First-principles data

Calculations on Hg2SSe (Pmmn, No. 59) with hybrid DFT (HSE06) yield a theoretical band gap of 0.00 eV. Calculations on AsGePSnZn (P1, No. 1) with hybrid DFT (HSE06) (remark: without LO-TO splitting) yield a top zone-centre optical mode of 337 1/cm. With hybrid DFT (HSE06), we obtain for BiGe2NbO6 (R3, No. 146) (cell parameters taken from Sn2BiNbO6) an electron effective mass m* of 3.30 m_0. With DFT (PBEsol), we obtain for Cs2K2CdAsP (R-3m) (R-3m order with 0% unlike pairs) a volume of 40.7 Å³ per atom.